DFT results

HgPdTeO6 in P-31c, #163, temperature: 300 | Boltzmann equation in PET-MAD, on a structure that the potential relaxed and DFT didn't | κC/(κP + κC) at 300 K (phonon BTE, ML potential) 5.00 % | fraction of the scattering of heat-carrying phonons arising from four-phonon (4ph) processes at 300 K in a Boltzmann transport calculation with a machine learning interatomic potential (MLIP) 7.0 % | MFP below which phonons contribute 50% of κ_lat at 300 K (ML potential, BTE) 14.2 nm | κL along a at 300 K (MLIP, BTE) 5.98 W m-1 K-1 | κL along b at 300 K (BTE, MLIP) 5.98 W m-1 K-1 | lattice thermal conductivity along the c axis at 300 K (BTE, MLIP) 2.76 W m-1 K-1